Nd3Au3Sb4 (I-43d) | HSE06+D3 (remark: 4f levels left out) | computed Eg^dir 1.13 eV
famatinite-type In0.75Ga0.25As (I-42m) | r2SCAN+rVV10 | net magnetic moment μ 0.00 μB per atom